DFT results

crystal, symmetry, system, method, result
monoclinic YSc2Ga3N6, No. 12, -, r²SCAN, unit-cell parameter a 5.464 Å; lattice parameter b 9.589 Å; cell parameter along the c axis 5.300 Å
orthorhombic Mg2SnGeN4, No. 31, "Pb incorporated on the Sn sublattice (Pb_Sn), 1-in-4 replacement", HSE06, ΔE_sub 1.98 eV